Calculated properties

crystal	system	method	remark	initial-state O 1s core-level shift (CLS) from the mean O binding energy in the defect-free film [eV]	initial-state ΔBE(O 1s) vs. the same atom without the defect [eV]
amorphous indium gallium oxide with an atomic In:Ga ratio of 1:2	O atom (bonded to 2 In and 1 Ga; to 2 In and 2 Ga without the defect; 2.88 Å from the defect) at an O vacancy (charge +2; the missing O was bonded to 3 In and 1 Ga; nearest metals Ga at 2.3 Å, In at 2.3 Å, In at 2.4 Å, In at 2.7 Å and Ga at 2.9 Å)	DFT-r2SCAN	not checked against measurements; a learned potential made the glass; without the cell's charged background, about 0.2 eV higher per unit of positive charge; with the core hole its sign may differ	-0.27	0.04